First-principles data

the reaction cyclo[C(CHCH2)CHCHCHCH]* + O* → cyclo[C(CHCH)CHCHCHCH]* + OH* on Ru(0001) | rev-vdW-DF2 (remark: this method missed its lab check) | activation energy Ea (reference: reactants adsorbed separately) 1.62 eV
Al₃Zr in I4/mmm, chlorine displaced off-center from the zirconium lattice site, tetragonal D0₂₃ phase, Pearson symbol tI16 | r2SCAN | ΔV_rel, 200-site supercell 6.5 Å3 | nearest defect atom–Al distance 2.53 Å | displacement of the Cl defect atom from its site center 1.06 Å | Bader charge of the Cl defect atom -1.20 e
the gas-phase ligand exchange WH2Cp2 + Al(CH3)3 → WH2(CH3)Cp + Al(CH3)2Cp | ωB97M-V//ωB97X-D3(BJ) (remark: not checked against measurements; the saddle lies below the separated products; part of the path wasn't followed, so the barrier may be higher) | enthalpy of the singlet transition state relative to the separated reactants at 298 K 139.6 kJ mol⁻¹
3C-SiC (F-43m) with Sn on 6.25% of the C sites (3.0×10²¹ cm⁻³), periodic array of neutral dopants, at the undoped r2SCAN lattice, no spin-orbit coupling | LAK on r2SCAN geometries (remark: not checked against measurements) | v_doped/v_undoped (conduction band velocity, supercell folding corrected, at the filling level for one electron per dopant) 1.02 | retained spectral weight (unfolded conduction band, at the level for 1 electron/dopant) 73 % | site-projected CB weight on Sn (at the filling level for 1 electron/dopant) 9.3 % | conduction-band character from the original atom on the dopant site before substitution, at the one-electron-per-dopant Fermi level 1.4 %
OH-terminated amorphous HfO₂ (6.7 OH nm⁻²), reaction O-[C4H12NSi]* + Hf(NEtMe)4 → O-Hf(NEtMe)3* + [C4H12NSi]NEtMe (Hf(NEtMe)4 = tetrakis(ethylmethylamido)hafnium) at a full inhibitor layer of bis(dimethylamino)dimethylsilane (bound by SiMe2(NMe2)2 + H* → SiC4H12N* + C2H7N; 1.7 per nm²), surface cell area 1.19 nm², p = 10 Pa | transition-state theory on optB88-vdW//r2SCAN+rVV10 (remark: not checked against measurements; a higher saddle may lie on the way; from a constrained structure, not a true saddle; one patch of a glass that a learned potential made; other bonds change too; the true top may be higher; with estimated vibrations) | decadic logarithm of the rate coefficient in s⁻¹ for reaction out of the adsorbed state at 250 °C -7.2
perovskite SrTiO3 with 1 Ba for Sr in 4 formula units, (001) film clamped to the lattice of SrVO3, space group Cmm2, pseudocubic axes a ≤ b | LDA (remark: not checked against measurements; for one orientation of the dopants) | unit-cell dimension a 3.776 Å | cell parameter along the b axis 3.776 Å | cell parameter along the c axis 3.997 Å | formula unit volume Vfu 56.99 Å3 | average inter-octahedral bond angle at the shared anions 170.1 degrees
OH-terminated α-cristobalite SiO₂(101) with 4.9 single Si-OH groups per nm², band of the antisymmetric C-H stretch of CH3 bonded to N (the highest in wavenumber of 3 such; one mode per cell) at the reacting site after the step O-H* + Mo(NtBu)2(NMe2)2 → O-Mo(NtBu)2(NMe2)* + HNMe2, 1.6 nm² surface cell | rev-vdW-DF2 (remark: not checked against measurements; the product may have lower forms) | out-of-plane IR intensity per cell 1.6 km/mol
the gas-phase dissociation MoCl3I → MoCl3 + I | PBE0-D3(BJ)//ωB97X-D3(BJ) (remark: not checked against measurements) | ΔE_diss(0 K) 2.20 eV
surface reaction CH₃NH₂_ads → CH₃NH_ads + H_ads on NiAl(110), Al/Ni termination | RPBE//rev-vdW-DF2 | activation energy from the adsorbed reactant 1.22 eV | ETS − E(gas-phase reactant) 0.70 eV
hydroxylated wurtzite ZnO(0001), with 5.6 bridging OH per nm², band of the Si-O stretch of O bonded to Si and two Zn (one mode per cell) at the reacting site after the step O-H* + SiMe3(NMe2) → O-SiMe3* + HNMe2, 1.1 nm² cell | PBEsol (remark: such values missed their lab check in r2SCAN+rVV10; the slab has an unscreened polarization field; the product may have lower forms) | harmonic vibrational frequency 911 cm⁻¹
Be-doped InGaZnO₄ (R3m, 11.1% of Zn sites substituted, 1.4×10²¹ cm⁻³), crystal with Ga and Zn in separate layers, periodic array of neutral dopants, at the undoped r2SCAN lattice, site symmetry m | r2SCAN (remark: not checked against measurements; the cell's shape limits the site symmetry) | ⟨dNN⟩ around Be 1.741 Å | shortest Be nearest-neighbor distance 1.716 Å | max. Be NN distance 1.753 Å | Be displacement from the substitutional site 0.06 Å | average nearest-neighbor distance of the replaced atom in the undoped crystal 1.987 Å
NTa in Fm3̄m, randomly distributed substitutional Al on Ta sites, defect-to-lattice-site ratio 2.9:100, corresponding to 6% of the tantalum positions | r2SCAN on PBEsol geometries (remark: the perfect host distorts too) | approximate relative contribution of tantalum to the PDOS at EF 87 % | approximate relative contribution of nitrogen to the PDOS at EF 13 % | approximate relative contribution of aluminum to the PDOS at EF 0.0 %
adsorbed Si atom on C49 HfSi₂(021) with Si termination, top atoms rearranged into the most stable geometry found in the bulk-terminated surface cell | PBEsol (remark: the same calculation in r2SCAN missed its lab check on pure metals' adatoms; a lower path may exist; may include the magnetism of the slab's underside; uses lower magnetic states in which it wasn't relaxed) | migration energy perpendicular to [100] 0.94 eV | sum of formation and migration energies for diffusion across [100], stoichiometric composition at 300 °C 1.29 eV
isolated iridium atom on a free-standing hexagonal BN monolayer with a divacancy | rev-vdW-DF2 on r2SCAN+rVV10 geometries (remark: the same calculation in r2SCAN+rVV10 missed its lab check) | −ΔE_ads at the most stable site, relative to the free atom 9.35 eV | transition-state energy relative to the isolated atom, for passage through the sheet -8.61 eV | ΔE at the most stable site, relative to an adatom on the defect-free sheet -8.36 eV | energy difference between the penetration transition state and an adatom on the pristine sheet, positive if the transition state is higher -7.62 eV
the intermediate in the aqueous cleavage of the Si-N bond of Si(OH)3-NH2 (a cluster model of silicon nitride) by acid hydrolysis with H3O⁺, 1 further explicit water, etchant at 1 mol/L, associative path; at this point: adduct | B3LYP-D4/C-PCM | silicon–nitrogen separation along the bond to the leaving group 1.907 Å
clean tungsten (110) surface, reaction Mo(cht)(CO)3 → C10H7MoO3* + H* (by C-H scission; Mo(cht)(CO)3 = tricarbonyl(cycloheptatriene)molybdenum), surface cell area 1.13 nm² | optB88-vdW//r2SCAN+rVV10 (remark: r2SCAN+rVV10 missed its lab check on barriers; the adsorbed molecule has a nearly broken bond) | activation barrier from the adsorbed state 0.61 eV